HSE06 hybrid DFT gives Pd$_3$AuSn$_2$Sb$_6$ (space group R-3) an average DOS within approximately ±0.4 eV of the Fermi level of 0.374 states/eV per atom.

BEEF-vdW predicts that Fe_Co in rhombohedral CoIrF6 (space group #148) (1-in-4 replacement) has an average DOS within approximately ±0.4 eV of the Fermi level of 0.696 states/eV per atom, a spin polarization around the Fermi energy of -50.89 %, a total magnetic moment per cell of 16.99 μB and a largest local magnetic moment (spin contribution) of 3.999 μB.

WC predicts that ordered Cs$_{0.4}$Na$_{0.6}$Br (space group C2/m) (remark: doubtful: it includes the strain energy of another functional's geometry) has an E$_f$ of -1.99 eV atom⁻¹.

r2SCAN+rVV10 predicts that a (101)-oriented Hf$_2$Co$_2$Au surface (space group P4/mbm) (d$_{slab}$ = 10.2 Å) has an average DOS within approximately ±0.2 eV of the Fermi level of 0.759 states/eV per atom.

r2SCAN+D3(BJ)-ATM predicts that a neutral Se-site vacancy (site 3 of 7) in ordered HfS$_{0.25}$Se$_{1.75}$ (space group Pm) (24-site supercell, all Δμ = 0 relative to the elemental phases) (remark: doubtful: it includes the strain energy of another functional's geometry) has an E$_f$ of 4.17 eV.

DFT-LDA gives BiCrS$_3$ (space group P-1) a largest local magnetic moment (spin contribution) of 2.921 μB.

GW (G₀W₀@r2SCAN) gives a substitutional As impurity at the S site in SiSSe (space group C2/m) (with 10% arsenic) a calculated largest energy gap near the Fermi level of 2.258 eV and a calculated HOMO-LUMO gap of 2.258 eV.

optB88-vdW predicts that a substitutional Ga impurity at the Sn site in Ag$_5$InSn (space group P4/mmm) (sublattice concentration 1/4) (remark: doubtful) has an average DOS within approximately ±0.4 eV of the Fermi level of 0.370 states/eV per atom.

MACE-MPA-0 (machine-learned potential) gives a (110)-oriented Sc$_3$NiZn$_2$ surface (space group P4/mmm) (d$_{slab}$ = 9.1 Å) a surface energy of 1.20 J m-2.

HSE06 hybrid DFT predicts that a (010)-oriented Y$_2$ZnSn surface (space group P2$_1$/m) (d$_{slab}$ = 6.3 Å) has a work function Φ of 3.47 eV.

PBEsol+DMFT gives a neutral Ca-site vacancy in CaMg$_2$MnSe$_4$ (space group Fmmm) (cell size N$_{atoms}$ = 32) a largest long-lived d-shell local moment in the paramagnetic state of 4.773 μB and a largest unscreened (instantaneous) d-shell local moment of 4.796 μB.

HSE06 hybrid DFT gives Co substituting for Sb (5-fold site) in stibnite Sb2S3 (space group Pnma) (1 in 16) a calculated largest energy gap near the Fermi level of 1.566 eV and a calculated HOMO-LUMO gap of 1.566 eV. Experiment gives undoped Sb2S3 (Pnma) a band gap of 1.7 eV (0 K).